- AuCu2SbS4 in No. 121, +2% uniaxial strain parallel to [001]: HSE06 volume 21.0 Å³ per atom